First-principles data

formula & symmetry & system & method & remark & result \\
\hline
LiN$_{3}$ (lithium nitride) & R$\bar{3}$m & - & r²SCAN & - & volume per atom 10.8 A^3/atom \\
Ca$_{2}$MoO$_{5}$ (calcium molybdenum oxide) & C2 & at 6 GPa & GGA-PBEsol & without LO-TO splitting & top zone-centre optical mode 814 cm^-1 \\
Br$_{4}$ClITi$_{2}$ & Pm & - & HSE06+D3(BJ) & - & calculated bandgap energy 1.52 eV \\
CuSc$_{2}$O (copper scandium oxide) & R3m & +1.5% (0001) biaxial strain & r²SCAN & - & D(E) averaged from about 0.2 eV below to about 0.2 eV above E$_{F}$ 0.654 states/eV per atom; average band velocity magnitude at E$_{F}$ 2.355 10⁵ m/s; energy difference ΔE with respect to the unstrained lattice 4.157 meV per atom; average in-plane normal stress (+ tensile, − compressive) 2.924 GPa \\
intermetallic Sc$_{2}$Al$_{3}$ & P4/m & - & r²SCAN & - & ρ(300 K) 36.0 micro-ohm cm \\
MoPt4 & I4/m & +1% biaxial strain in the (001) plane & r²SCAN & - & strain component in the direction normal to (001) -1.099 % \\
MoSi (molybdenum silicide) & P2$_{1}$3 & - & GGA-PBEsol & - & volume per atom 14.1 A^3/atom \\
intermetallic NbPdPt & Imm2 & at the lattice parameters of NbCoPd & HSE & doubtful & calculated bandgap energy 0.00 eV \\